{"compound": "FeTi₂Si₂(100) surface", "space_group": "P4/mbm", "system": "12.0 Å thick", "method": "BEEF-vdW", "workfunction [eV]": 4.3}
{"compound": "In4GaAs5", "space_group": "I-4", "method": "PET-MAD-S 1.6 (machine-learned potential)", "C44 [GPa]": 38.19, "ν (Hill average)": 0.287, "empirically predicted hardness HV [GPa]": 4.222, "longitudinal wave velocity of the polycrystalline aggregate [km s⁻¹]": 4.121, "vt (polycrystal) [km s⁻¹]": 2.252, "θD from elastic constants [K]": 248.6}
{"compound": "HfIn2", "space_group": "Cmmm", "method": "DFT (PBEsol)", "volume [Å^3/atom]": 21}
{"compound": "NiRhF6", "space_group": "R-3", "system": "neutral F interstitial, 32-atom cell", "method": "HSE06 hybrid DFT", "computed ε(lowest unoccupied) − ε(highest occupied) [eV]": 1.898, "M_tot per cell [μB]": 11, "largest on-site spin moment [μB]": 1.788}
{"compound": "CsBeCuS₂", "space_group": "Cmme", "method": "r²SCAN+D3(BJ)", "computed largest spacing between adjacent energy levels near the Fermi level [eV]": 2.005, "computed ε(lowest unoccupied) − ε(highest occupied) [eV]": 2.005}
{"compound": "WRh", "system": "(110) film, about 8 Å thick ({100} on the underlying cubic axes)", "method": "r2SCAN meta-GGA", "mean density of states in a window of roughly ±0.2 eV centred on EF [states/eV per atom]": 0.937}
{"compound": "VRuCoSi₃", "space_group": "R3m", "system": "Cu incorporated on the Ru sublattice, 1 out of 4", "method": "DFT-LDA", "remark": "doubtful: it includes the strain energy of another functional's geometry", "ΔE_sub [eV]": 0.5}
{"compound": "TaW₄Mo", "space_group": "P2₁/m", "system": "Sc incorporated on the Ta sublattice, 1 out of 4", "method": "DFT (PBEsol)", "mean density of states in a window of roughly ±0.4 eV centred on EF [states/eV per atom]": 0.456}
{"compound": "CsRbAgP", "space_group": "Ama2", "method": "r2SCAN meta-GGA", "hole conductivity effective mass (directional harmonic mean) [mₑ]": 1.837, "G_Hill [GPa]": 7.95, "VRH-averaged elastic modulus E [GPa]": 21.14, "ν (Hill average)": 0.330, "longitudinal wave velocity of the polycrystalline aggregate [km s⁻¹]": 2.655, "vt (polycrystal) [km s⁻¹]": 1.338}
{"compound": "MgTiF6", "space_group": "R-3", "system": "Zr substituting for Ti, 1 in 4", "method": "DFT (PBEsol)", "ΔE_sub [eV]": -1.4}
{"compound": "U2Co2Sn", "space_group": "P4/mbm", "system": "(100) surface, 7.2 Å film", "method": "r2SCAN meta-GGA", "remark": "doubtful", "mean density of states in a window of roughly ±0.2 eV centred on EF [states/eV per atom]": 0.898, "DOS spin polarization near EF [%]": 47.90, "largest on-site spin moment [μB]": 2.665}
{"compound": "RbLiSnF₆(112̄0) surface", "space_group": "P312", "system": "8.1 Å thick", "method": "HSE06 hybrid DFT", "surface energy σ [J/m²]": 0.7}
{"compound": "ordered Hf₀.₅Ti₀.₅S₂(001) surface", "space_group": "P2₁", "system": "12.2 Å thick", "method": "r2SCAN meta-GGA", "surface energy σ [J/m²]": 1.0}
{"compound": "Sr₃YPd₈", "space_group": "Cm", "method": "HSE06 hybrid DFT", "mean density of states in a window of roughly ±0.4 eV centred on EF [states/eV per atom]": 0.350}
{"compound": "scheelite-type SrMoO₄", "space_group": "I4₁/a", "system": "Re incorporated on the Sr sublattice, 1 out of 4", "method": "DD-RSH-CAM", "remark": "doubtful", "computed largest spacing between adjacent energy levels near the Fermi level [eV]": 3.475}
{"compound": "Y5Bi4Se", "space_group": "I4/m", "system": "(100) surface, 9.7 Å film", "method": "HISS", "remark": "doubtful: it includes the strain energy of another functional's geometry", "surface energy σ [J/m²]": 0.8}
{"compound": "Y8AsP3Te4", "space_group": "R-3m", "method": "r2SCAN meta-GGA", "unit-cell edge length a [Å]": 8.284, "lattice constant c [Å]": 21.18}
{"compound": "OsBiSe", "space_group": "P21/c", "system": "(010) surface, 12.8 Å film", "method": "TPSS", "E_vac − E_CBM [eV]": 4.3}
{"compound": "MgLaSc2Pd4", "space_group": "R-3m", "system": "Ti substituting for Sc, 1 in 8", "method": "r2SCAN meta-GGA", "ΔE_sub [eV]": 0.9}
{"compound": "RbScGeCl₆", "space_group": "P312", "method": "r2SCAN meta-GGA", "unit-cell edge length a [Å]": 6.738, "lattice constant c [Å]": 7.185, "volumetric mass density [g cm⁻³]": 2.444, "average nearest-neighbor distance [Å]": 2.607, "minimum distance between any two atoms [Å]": 2.502}
{"compound": "CoHfF₆", "space_group": "R3̄", "system": "neutral vacancy on the Co sublattice, simulation box of 32 atoms", "method": "DFT (PBEsol)", "M_tot per cell [μB]": 11, "largest on-site spin moment [μB]": 2.949}
{"compound": "ScBiSb₂Se₆", "system": "freestanding sheet", "method": "r²SCAN+rVV10", "remark": "doubtful", "E_vac − E_CBM [eV]": 4.4}
{"compound": "HfSb₂(101) surface", "space_group": "I4/mcm", "system": "9.0 Å thick", "method": "r2SCAN meta-GGA", "mean density of states in a window of roughly ±0.2 eV centred on EF [states/eV per atom]": 0.362}
{"compound": "La₅Ru₂Ga", "space_group": "Fmmm", "system": "Lu incorporated on the La sublattice (site 1 of 3), 1 out of 20", "method": "HSE06 hybrid DFT", "mean density of states in a window of roughly ±0.4 eV centred on EF [states/eV per atom]": 0.724}